We ran transition-state theory on rev-vdW-DF2//r2SCAN+rVV10 (no better than guessing on published processes) on the initial uptake of tetrakis(dimethylamido)hafnium with no inhibitor on bare TiC(100) versus amorphous HfO2 with 6.7 OH per nm² (precursor at 10 Pa) (remark: this method missed its lab check on sticking probabilities; first steps on ideal surfaces, not a film's selectivity; one patch of a glass that a learned potential made; the limits are for a further step that takes 1 s or no time; this approach missed its lab check on selectivity; uptake on TiC(100) may be too high) and found that its log₁₀ of uptake rate on TiC(100) over HfO$_{2}$ (lower limit, 250 °C) is -5.4, its log₁₀ of uptake rate on TiC(100) over HfO$_{2}$ (lower limit, 350 °C) is -8.2, its upper limit of lg(R_TiC(100)/R_HfO$_{2}$) at T = 250 °C is 0.0 and its upper limit of lg(R_TiC(100)/R_HfO$_{2}$) at T = 350 °C is 0.1.